Computed values

[RPBE on r2SCAN geometries] GaInAs2, As recoil, CuAu-ordered ZB, first shell 2 Ga and 2 In, 144 atoms per supercell, 0 K, recoil direction [-1 0.89 0.53], 12° off the closest bond, b = 0.5 Å from the Ga atom 2.4 Å downstream, single run, E_R = 10.9 eV (remark: not checked against measurements): excess energy of the relaxed damaged cell over the undamaged cell = 3.89 eV